Calculated properties

1. ZnPb4Te2Se3 in Cm: r2SCAN formation energy -0.54 eV per atom
2. Cd2Be2SeTe3 in P3m1: SCAN+rVV10 formation energy -0.37 eV per atom
3. CrSi in Pm-3m: PBEsol formation energy -0.13 eV per atom; vs expt.: CrSi (P213): formation enthalpy -13.1 kcal/mol (298 K)
4. KTlC2O6 in #148: HSE06 (remark: doubtful: it includes the strain energy of another functional's geometry) formation energy -1.40 eV per atom
5. Pt2RhAl3 in #123: AM05 formation energy -0.97 eV per atom
6. Mn5CoSi6 in #71: r2SCAN (remark: not the ground state; doubtful: it includes the strain energy of another functional's geometry) formation energy -0.19 eV per atom
7. W2CoPtSi2 in #166: r2SCAN formation energy 0.33 eV per atom
8. ZnPb3S3Se in #160: r2SCAN formation energy -0.60 eV per atom
9. Ge3Si3C4 in #160: MS-PBEl (remark: doubtful: it includes the strain energy of another functional's geometry) formation energy 0.63 eV per atom
10. HgAsSb in P3m1: RPA@r²SCAN (remark: doubtful: it includes the strain energy of another functional's geometry) formation energy 0.10 eV per atom
11. Ga4TeSe3 in #8: LDA (remark: doubtful: it includes the strain energy of another functional's geometry) formation energy -0.47 eV per atom
12. SrCd5Se6 in #12: r2SCAN formation energy -0.92 eV per atom